Compound & Space group & Method & Result \\
\hline
S$_{21}$Ti$_{20}$ & Pmm2 & r2SCAN+rVV10 & mass per unit volume 4.42 g/cm^3; energy above the convex hull of competing phases 33 meV/atom; cohesive energy (E$_{coh}$) 5.64 eV per atom; D(E$_F$) 0.13 per eV per atom \\
Th4TiN5 & Pmmn & r2SCAN & mass per unit volume 10.83 g/cm^3; energy above the convex hull of competing phases 42 meV/atom; cohesive energy (E$_{coh}$) 6.97 eV per atom; D(E$_F$) 0.37 per eV per atom \\
BiSbTe3 & P3m1 & r2SCAN+rVV10 & bulk elastic modulus 29 GPa \\
burnt lime & P6$_3$/mmc & r2SCAN & energy separation to the next conduction band at the CBM 0.95 eV; closest approach in energy of the top valence band to the next lower band around the VBM 0.00 eV; effective hole mass m$_h$* along the direction of smallest mass 1.61 m_e; hole effective mass in the heaviest direction 1.69 m_e; absolute VBM offset between spin channels 0.00 eV; splitting between the top two valence bands at the VBM 0.00 eV \\
MAX-phase niobium germanium carbide & - & r2SCAN+rVV10 & heat of formation -0.62 eV per atom \\
Sr4ThO2(O2)4 & I4/m & r2SCAN & net magnetization 0.00 μ_B/atom \\
In$_{31}$S$_{32}$SbSn$_8$ & R3 & HSEsol & calculated E$_g$^dir 1.53 eV; calculated band gap with SOC 1.32 eV; mass per unit volume 4.93 g/cm^3; energy above the convex hull of competing phases 23 meV/atom \\
PtPbBi & F-43m & r2SCAN+rVV10 & net magnetization 0.00 μ_B/atom \\